* La2MnVO6 (space group P21/c): DFT (r2SCAN) formation energy from the elements -3.13 eV/atom